Calculations on a sheet of GaAlSe3 with HISS yield a calculated widest band gap in the vicinity of the Fermi level of 3.297 eV and a calculated electronic gap between occupied and empty levels of 3.297 eV.

With HSE12, we obtain for a thin film exposing the (10-10) face of Ba3Na3AsSb2 (thickness: approx. 7 Å, indexing: ordered cell, substitution: Ca for outermost Ba) an ionization energy of 3.90 eV.

With HSE06, we obtain for CoFeTa4 (I422, tetragonal) a density of states within about 0.4 eV of the Fermi energy of 0.682 states/eV per atom.

With r2SCAN, we obtain for Ca at a substitutional site (Ca_Co) in fcc Co (1 out of 27) an energy of substitution of 2.95 eV.